Simulation summary

HSE predicts that an indium substitutional on zinc next to a selenium vacancy in cubic zinc(II) selenide (ground-state structure at each charge state q) (remark: the pair may not be bound; not checked against measurements) has a change in formation energy at a hydrostatic volume change of -1.5% (charge +3, Fermi level at the valence band top) of 240 meV, a change in formation energy at a hydrostatic volume change of +1.5% (charge +3, Fermi level at the valence band top) of -239 meV, a change in formation energy at -2% biaxial strain in the (001) plane in the most favourable orientation (charge +3, Fermi level at the valence band top) of 421 meV, a change in formation energy at +2% biaxial strain in the (001) plane in the most favourable orientation (charge +3, Fermi level at the valence band top) of -3 meV, a change in formation energy at -1% strain under uniaxial stress along [110] in the most favourable orientation (charge +3, Fermi level at the valence band top) of 198 meV and a change in formation energy at +1% strain under uniaxial stress along [110] in the most favourable orientation (charge +3, Fermi level at the valence band top) of 4 meV.

transition-state theory on PBEsol with r²SCAN+rVV10's prefactor predicts that a single Ga_ad on Si(111) with all top-layer Si atoms singly F-terminated (remark: the same calculation in r2SCAN+rVV10 missed its lab check on barriers; an idealized termination) has a rate per path of hopping in the easiest direction (25 °C) of 9.8e+09 s⁻¹ and a rate per path of hopping in the easiest direction (100 °C) of 2.7e+10 s⁻¹.

HSE predicts that a sulfur substitutional on nitrogen next to a gallium vacancy in hexagonal gallium(III) nitride (spin-polarized, total moment 3 μB at charge state +1 and 2 μB at charge state 0, not the lowest-energy structure but a metastable one at charge state 0) (remark: the spin is unsure; the carrier changes its orbital on the way; from an extrapolated curve; such barriers missed their lab check, and real ones can be far lower) has a classical capture barrier from the configuration-coordinate curves (electron capture at charge +1) of 0.87 eV.

PBE0-D3(BJ)/SMD//B3LYP-D4 predicts that the NH₃-promoted aqueous-phase hydrolysis of the Ta-O linkage in the TaO(OH)₂-OTaO(OH)₂ cluster representing Ta₂O₅ (hydrolytic pathway, 1 M etchant, 3 added explicit waters) (remark: this method missed its lab check; includes the metal's uptake of water; the metal may hold too few waters; forms with a further bridge, which can be much lower, were left out) has a Gibbs energy of the reactant complex relative to the separated reactants (25 °C) of -98.5 kJ/mol and a Gibbs energy of the product complex relative to the separated reactants (25 °C) of -43.8 kJ/mol.